Simulation summary

Task: estimate the ωB97M-V//ωB97X-D3(BJ) result for the product complex of the gas-phase abstraction Si(CH3)3(N(CH3)2) + F → Si(CH3)3(N(CH2)(CH3)) + HF (doublet) (remark: not checked against measurements).
Answer: relative enthalpy at 298 K (vs. separated reactants) -218.7 kJ/mol

Q: What does r2SCAN-D4//ωB97X-D3(BJ) give for the In(CH3)Cl2···In(CH3)2Cl product complex formed by gas-phase ligand exchange between InCl3 and In(CH3)3 (in the singlet electronic state) (remark: not checked against measurements)?
A: The relative enthalpy at 298 K (vs. separated reactants) is -203.1 kJ/mol.

Q: What does PBE0-D3(BJ)//ωB97X-D3(BJ) give for the pre-reaction complex for the gas-phase abstraction reaction Zn(C2H5)2 + O → Zn(CH3CH)(C2H5) + OH (multiplicity = 3) (remark: not checked against measurements)?
A: The relative enthalpy at 298 K (vs. separated reactants) is -121.8 kJ/mol.

Q: What does ωB97M-V//ωB97X-D3(BJ) give for an intermediate of the gas-phase ligand exchange Rh(EtCp)(cod) + AlCl3 → Rh(cod)Cl + Al(EtCp)Cl2 (singlet, with both the old and the new bonds; cod: 1,5-cyclooctadiene) (remark: not checked against measurements)?
A: The relative enthalpy at 298 K (vs. separated reactants) is -47.5 kJ/mol.

Q: What does ωB97M-V//ωB97X-D3(BJ) give for the reactant complex of the gas-phase protolysis Co(Me-amd)2 + HCl → Co(Me-amd)Cl + HMe-amd (quartet; HMe-amd: N,N'-dimethylacetamidine, Me-amd: N,N'-dimethylacetamidinate) (remark: not checked against measurements)?
A: The relative enthalpy at 298 K (vs. separated reactants) is -34.6 kJ/mol.

Task: estimate the ωB97M-V//ωB97X-D3(BJ) result for the pre-reactive complex for the protonolysis reaction MoO2Br2 + CH3CH2OH → MoO2(CH3CH2O)Br + HBr in the gas phase (in the singlet electronic state) (remark: not checked against measurements).
Answer: relative enthalpy at 298 K (vs. separated reactants) -49.7 kJ/mol

Task: estimate the PBE0-D3(BJ)//ωB97X-D3(BJ) result for the pre-reactive complex for the protonolysis reaction Zn(C2H5)(NH2) + NH3 → Zn(NH2)2 + C2H6 in the gas phase (in the singlet electronic state) (remark: not checked against measurements).
Answer: relative enthalpy at 298 K (vs. separated reactants) -42.3 kJ/mol

Q: What does r2SCAN-D4//ωB97X-D3(BJ) give for the product complex of the gas-phase reaction Ru(dmpd)2 + Si(NH2)4 → Ru(dmpd)(NH2) + Si(NH2)3(CH(C(CH2)(CH3))2) (singlet; second reactant: a molecular model of an amino group; surface modeled: silicon nitride; dmpd: 2,4-dimethylpentadienyl) (remark: not checked against measurements)?
A: The relative enthalpy at 298 K (vs. separated reactants) is 144.5 kJ/mol.

Task: estimate the ωB97M-V//ωB97X-D3(BJ) result for the reactant-side complex (gas-phase ligand exchange, RhHCl2 + BH3 → RhH2Cl + BH2Cl) (multiplicity = 3) (remark: not checked against measurements).
Answer: relative enthalpy at 298 K (vs. separated reactants) -65.4 kJ/mol

Q: What does ωB97M-V//ωB97X-D3(BJ) give for the pre-reactive complex for the protonolysis reaction RhF6 + PH3 → Rh(PH2)F5 + HF in the gas phase (quartet state) (remark: not checked against measurements)?
A: The relative enthalpy at 298 K (vs. separated reactants) is -167.7 kJ/mol.

Task: estimate the PW6B95-D3(BJ)//ωB97X-D3(BJ) result for the reactant complex of the gas-phase oxidative addition CuCp + H2O → CuHCp(OH) (in the singlet electronic state) (remark: not checked against measurements).
Answer: relative enthalpy at 298 K (vs. separated reactants) -75.0 kJ/mol

Task: estimate the PBE0-D3(BJ)//ωB97X-D3(BJ) result for the reactant complex of the gas-phase oxidative addition WCp2 + SiH2Cl2 → W(SiH2Cl)Cp2Cl (multiplicity = 3) (remark: not checked against measurements; strong spin-orbit coupling is left out).
Answer: relative enthalpy at 298 K (vs. separated reactants) -48.8 kJ/mol